DFT results

[r²SCAN+U shifted to the HSE06 gap] triclinic Fe5P4O16 (P-1): refractive index at 37° from [001] at a wavelength of 589 nm = 1.61, refractive index n at 14° from [100] (λ = 589 nm) = 1.80, refractive index at 55° from [001] at a wavelength of 589 nm = 1.82
[r²SCAN] monoclinic Cr2Mo2V3 (C2/m): K_0 = 172 GPa